Simulation summary

Task: estimate the r2SCAN+rVV10 result for vacancy-ordered double perovskite Cs2PtCl6 (Fm-3m).
Answer: compression modulus 16 GPa

Task: estimate the r2SCAN+rVV10 result for GaGeAsS (P3m1, No. 156).
Answer: compression modulus 34 GPa

Task: estimate the r2SCAN result for Tb<sub>3</sub>Si<sub>2</sub>S<sub>8</sub>I (C2/c, No. 15).
Answer: compression modulus 59 GPa

Task: estimate the r2SCAN result for Lu2Co3Si5 (C2/c).
Answer: compression modulus 156 GPa

Q: What does r2SCAN+rVV10 give for Ag<sub>2</sub>HgSiTe<sub>3</sub>Se (Cm, No. 8)?
A: The compression modulus is 38 GPa.

Task: estimate the r2SCAN result for Ti<sub>5</sub>FeSb<sub>3</sub> (P6<sub>3</sub>/mcm, No. 193).
Answer: compression modulus 122 GPa

Task: estimate the r2SCAN result for NaNdS<sub>2</sub> (R-3m, No. 166).
Answer: compression modulus 45 GPa

Q: What does r2SCAN give for TiNbB<sub>3</sub> (Cmcm, No. 63)?
A: The compression modulus is 267 GPa.